Computed values

Within SevenNet-l3i5 (machine-learned potential), CrCo2Si Heusler alloy is found to have an E_form of -0.4 eV atom⁻¹. Within DFT (PBEsol), NbSi3C4 (P-4m2) is found to have an E_form of 0.0 eV atom⁻¹. Al2InGaSe6 (#146) was studied in SevenNet-0+D3(BJ) (machine-learned potential), where its E_form equals -0.6 eV atom⁻¹. BaCdF4 (#123) was studied in PET-MAD-S 1.6 (machine-learned potential), where its E_form equals -3.3 eV atom⁻¹. Within DFT (PBE), LiCuIBr (#160) is found to have an E_form of -0.8 eV atom⁻¹. Within DFT (PBE), RuNiGe2 (#31) is found to have an E_form of -0.3 eV atom⁻¹. Within PBE+D3(BJ), Al3B3N4P2 (#38) is found to have an E_form of -0.5 eV atom⁻¹. Within PBE+D3(BJ), Pt2S2SeTe (Pm) is found to have an E_form of -0.3 eV atom⁻¹. Ag2InScO4 (#164) was studied in DFT (PBEsol), where its E_form equals -1.7 eV atom⁻¹. HfTi2MoO8 (#65) was studied in DFT (PBE) (remark: doubtful: it includes the strain energy of another functional's geometry), where its E_form equals -2.9 eV atom⁻¹. Within SevenNet-l3i5 (machine-learned potential), AuPb4 (#227) is found to have an E_form of 0.2 eV atom⁻¹. half-Heusler HfPtGe was studied in PET-MAD-S 1.6+D3(BJ) (machine-learned potential), where its E_form equals -1.1 eV atom⁻¹. Within PET-OMAD-S (machine-learned potential), AlTaCSi (#160) is found to have an E_form of -0.2 eV atom⁻¹. Within DFT (PBEsol), Y2In3N5 (#71) is found to have an E_form of -0.7 eV atom⁻¹. Within DFT (LDA), α′-FeCo is found to have an E_form of 0.0 eV atom⁻¹. LuGaO3 (P63cm) was studied in WC (remark: doubtful: it includes the strain energy of another functional's geometry), where its E_form equals -2.8 eV atom⁻¹. Zn4HgSnS6 (#164) was studied in PET-OMat-S (machine-learned potential), where its E_form equals -0.4 eV atom⁻¹. Within RPBE, NiCuAl2 (P4/mmm) (remark: doubtful: it includes the strain energy of another functional's geometry) is found to have an E_form of -0.4 eV atom⁻¹. Sc2GeSiO7 (Cm) was studied in DFT (r2SCAN), where its E_form equals -3.1 eV atom⁻¹. Mn6RuPtC2 (#123) was studied in DFT (PBE) (remark: doubtful: it includes the strain energy of another functional's geometry), where its E_form equals 0.0 eV atom⁻¹. Within DFT (PBE), Hf9ReMn3As (#194) is found to have an E_form of -0.3 eV atom⁻¹. Within DFT (r2SCAN), Al3As2Sb (#156) is found to have an E_form of -0.5 eV atom⁻¹. Al2PAs (#115) was studied in PET-OMAD-S (machine-learned potential), where its E_form equals -0.5 eV atom⁻¹. Within DFT (PBEsol), Ru3Pt2Ni3 (#99) is found to have an E_form of 0.0 eV atom⁻¹.